First-principles data

Ga3AlPAs3 (Pc), Hg substituting for Al, 1 in 4 by HSE → calculated E_gap (HOMO-LUMO) 0.000 eV